crystal, symmetry, functional, calculated density [g cm⁻³], energy relative to competing phases [meV/atom], crystal binding energy relative to isolated atoms [eV/atom], density of states at the Fermi energy [per eV per atom], measured
LiAlB4, "P6/mmm, #191", DFT (r2SCAN), 2.47, 66, 5.13, 0.19, -
CaSi2, I41/amd, DFT (r2SCAN), 2.60, 24, 4.21, 0.25, "density = 2.58 g/cm³ (α-ThSi2 type, high-pressure high-temperature synthesised form, X-ray diffraction)"